Calculated properties

With r2SCAN+rVV10, we obtain for a-SnO2-Ga2O3-ZnO (16.9 mol% ZnO and 12.4 mol% Ga2O3, balance SnO2) (remark: a learned potential made the glass) a harmonic vibrational heat capacity per unit mass at 100 K of 0.169 kJ/(kg K), a harmonic vibrational heat capacity per unit mass at 150 K of 0.253 kJ/(kg K), a harmonic vibrational heat capacity per unit mass at 200 K of 0.319 kJ/(kg K), a harmonic vibrational heat capacity per unit mass at 250 K of 0.368 kJ/(kg K), a harmonic vibrational heat capacity per unit mass at 300 K of 0.404 kJ/(kg K) and a harmonic vibrational heat capacity per unit mass at 400 K of 0.451 kJ/(kg K).
With r2SCAN+rVV10, we obtain for a-HfO2-TiO2-ZnO (27 mol% TiO2 and 6 mol% ZnO, balance HfO2) (remark: a learned potential made the glass) a density d of 7.81 g/cm^3.
Calculations on holes trapped by the film itself in a-La0.2Al0.2O0.6 with HSE (remark: this method failed its lab check; a learned potential made the glass) yield a standard deviation over sites of the +2/+1 transition level above the valence band edge of 0.11 eV, a standard deviation over sites of the +1/0 transition level above the valence band edge of 0.12 eV and a standard deviation over sites of the +2/0 transition level above the valence band edge of 0.10 eV.
Calculations on a-Ta2O5-Nb2O5-La2O3 (35 mol% Nb2O5 and 15 mol% La2O3, balance Ta2O5) with r2SCAN+rVV10 (remark: a learned potential made the glass) yield a mean Born charge of La of 4.66 e, a mean Born charge of Nb of 5.86 e, a mean Born charge of O of -2.44 e and a mean Born charge of Ta of 5.99 e.